First-principles data

formula & symmetry & system & experimental value & method & remark & result \\
\hline
Ba3Mg3In8 & Immm & - & - & DFT (r2SCAN) & - & bandwidth of hyperbolic dispersion 0.00 eV; interband ε_2 averaged over 800–2500 nm 36 \\
tetragonal Cs3BeCl5 & I4/mcm, No. 140 & - & - & r²SCAN+rVV10 shifted to the HSE06 gap & - & refractive index in the long-wavelength limit 1.65; ion-clamped dielectric constant 2.72; refractive index at 589 nm 1.67; long-wavelength refractive-index anisotropy 0.001; birefringence at 589 nm 0.001; Abbe no. 53 \\
Ti4CuAg & P4/mmm & - & - & DFT (r2SCAN) & - & partial DOS of Ti 3d states at E_F per eV and Ti atom 0.57; partial DOS of Cu 3d states at E_F per eV and Cu atom 0.076; partial DOS of Ag 4d states at E_F per eV and Ag atom 0.043 \\
monoclinic BaMnV2O8 & C2/m, No. 12 & - & - & r²SCAN+U & - & average Bader charge of Ba 1.70 e; average Bader charge of Mn 2.10 e; average Bader charge of V 2.28 e; average Bader charge of O -1.05 e \\
tetragonal Ca4GeSb & P4/mmm, No. 123 & - & - & DFT (r2SCAN) & - & plasma frequency ω_p 2.49 eV; root mean square (RMS) electron velocity on the Fermi surface 4.10 ×10⁵ m/s; bulk resistivity × electron mean free path 33.4 ×10⁻¹⁶ Ω m²; smallest principal plasma frequency 2.46 eV; ω_p,max 2.55 eV; resistivity–mean free path product along the best axis 31.8 ×10⁻¹⁶ Ω m² \\
RbTmSnCl6 & P312 & - & - & r²SCAN+rVV10 & - & hole effective mass in the ab plane 7.0 m₀; hole mass parallel to the c-axis 9.7 m₀ \\
Y6SnGe2S3 & C2/m & - & - & DFT (r2SCAN) & - & bare conduction-electron plasma energy E_p 2.27 eV; lowest principal unscreened plasma frequency 2.00 eV; ħω of the lowest plasmon 15.85 eV; solar absorptance of an opaque sample 60 %; visible light transmission (VLT) through a 10 nm film 40 %; bandwidth of hyperbolic dispersion 0.00 eV \\
orthorhombic BaPtSb2 & Cmcm, No. 63 & - & - & r²SCAN+rVV10 & - & elastic stiffness constant C11 100 GPa; elastic stiffness constant C12 45.3 GPa; elastic stiffness constant C13 49.6 GPa; elastic stiffness constant C22 120 GPa; elastic stiffness constant C23 53.4 GPa; elastic stiffness constant C33 117 GPa \\
trigonal MoOF & P3m1, No. 156 & - & - & r²SCAN+U+rVV10 shifted to the HSE06 gap & - & direct absorption onset at α = 1 μm⁻¹ 3.06 eV; calculated optical absorption onset relative to E_g 0.02 eV; direct absorption onset at α = 10 μm⁻¹ 3.14 eV; 589 nm absorption coefficient due to k-conserving transitions 0.00 per μm; ideal solar cell efficiency for a 0.5 μm thick absorber with direct absorption only 3.9 % \\
tetragonal HfTaCo2Ir2Zn2 & P-4m2, No. 115 & - & - & DFT (r2SCAN) & - & V/N 14 Å^3/atom \\
monoclinic Ba3RuO6 & P21/c, No. 14 & - & - & DFT (r2SCAN) & - & elastic stiffness constant C44 15.1 GPa; elastic stiffness constant C55 18.9 GPa; elastic stiffness constant C66 38.5 GPa; elastic stiffness constant C15 -12.1 GPa; elastic stiffness constant C25 14.2 GPa; elastic stiffness constant C35 -10.8 GPa \\
RbNaTe & P4/nmm & - & - & r²SCAN+rVV10 & - & electron effective mass m* 0.25 m₀ \\
orthorhombic BaMg5Ga3 & Cmcm, No. 63 & - & - & DFT (r2SCAN) & - & imaginary part of the interband dielectric function at 3 eV 11; imaginary part of the interband dielectric function at 5 eV 3.0 \\
tetragonal LaCuAgSn2 & I-4m2, No. 119 & - & - & DFT (r2SCAN) & - & imaginary part of the interband dielectric function at 3 eV 13; imaginary part of the interband dielectric function at 5 eV 8.2 \\
CuTe & P-3m1 & - & - & r²SCAN+rVV10 & - & elastic stiffness constant C11 64.3 GPa; elastic stiffness constant C12 38.8 GPa; elastic stiffness constant C13 18.8 GPa; elastic stiffness constant C33 38.2 GPa; elastic stiffness constant C44 10.1 GPa; elastic stiffness constant C14 0.2 GPa \\
monoclinic Ba5Sn4 & C2/m, No. 12 & - & - & DFT (r2SCAN) & - & B_0 27 GPa \\
CuCo3Sn2S8 & Imm2 & - & - & DFT (r2SCAN) & metallic, and in good metals electrons carry most of the heat & ratio of bulk modulus to shear modulus 1.81; speed of sound (longitudinal) 5.64 km/s; S-wave velocity V_S 3.18 km/s; Debye sound velocity v_D 3.54 km/s; θ_D 404 K; minimal lattice thermal conductivity (k_min) 0.98 W m-1 K-1 \\
monoclinic La3NiAg & C2/m, No. 12 & - & - & DFT (r2SCAN) & - & B_0 38 GPa \\
orthorhombic RbKP3 & Fmmm, No. 69 & - & - & r²SCAN+rVV10 & - & occupation n_4p per Rb atom 6.0; DOS-weighted average of E − E_VBM over occupied Rb 4p states -12.18 eV; occupation n_3p per K atom 6.0; DOS-weighted average of E − E_VBM over occupied K 3p states -14.69 eV; occupation n_3p per P atom 3.8; DOS-weighted average of E − E_VBM over occupied P 3p states -3.55 eV \\
triclinic MnC6O6N2H6S2F6 & P-1, No. 2 & - & - & r²SCAN+U+rVV10 & - & modulus of the nitrogen nuclear quadrupole coupling e²Qq/h 2.83 MHz; highest pure quadrupole resonance frequency of nitrogen 2.13 MHz; EFG V_zz (S) -1.83 ×10²¹ V/m²; η_Q(S) 0.11; modulus of the sulfur nuclear quadrupole coupling e²Qq/h 3.08 MHz; highest pure quadrupole resonance frequency of sulfur 1.54 MHz \\
rhombohedral Ti2In2C & R-3m, No. 166 & - & - & DFT (r2SCAN) & - & ε_1 at 633 nm 3.0; imaginary part of the dielectric constant at a wavelength of 633 nm 24 \\
tetragonal VRuIr6 & P4/mmm, No. 123 & 193Ir Mössbauer effect & - & DFT (r2SCAN) & - & mean IS (vs. metallic Ir) 0.55 mm/s \\
chalcopyrite AgAlS2 & I-42d & - & band gap = 3.13 eV (chalcopyrite) & hybrid DFT (HSE06) & - & calculated minimum direct band gap 3.16 eV; calculated band gap with SOC 3.15 eV \\
tetragonal Ru2CuZn & P4mm, No. 99 & - & - & DFT (r2SCAN) & - & imaginary part of the interband dielectric function at 0.5 eV 48; imaginary part of the interband dielectric function at 0.75 eV 31; imaginary part of the interband dielectric function at 1 eV 29; imaginary part of the interband dielectric function at 1.25 eV 36; imaginary part of the interband dielectric function at 1.5 eV 54; imaginary part of the interband dielectric function at 2 eV 39 \\